Calculated properties

r2SCAN+rVV10 run on H-precovered AlN(000-1), reaction H* → H(g) (desorption of a radical) at a surface N atom, H on three top atoms in four, 1.00 nm² cell (remark: not checked against measurements) finished: desorption energy, ΔE_des = 4.73 eV
r2SCAN+rVV10 run on otherwise clean GaP(110), reaction In(CH3)2* → InCH3* + CH3(g) (desorption of a radical) at a surface P atom, 1.25 nm² cell (remark: not checked against measurements) finished: desorption energy, ΔE_des = 2.11 eV
HSE06-D3(BJ)//r2SCAN+rVV10 run on otherwise clean InP(111)A-2×2, reaction C2H5* → C2H5(g) (desorption of a radical) at a surface In atom, a neighbouring P bears nothing, 1.80 nm² cell (remark: not checked against measurements) finished: desorption energy, ΔE_des = 0.79 eV